First-principles data

Within r2SCAN meta-GGA, the (100) surface of Ga7Re(BF4)8 (space group P1) is found to have an E_surf of 0.14 J/m^2.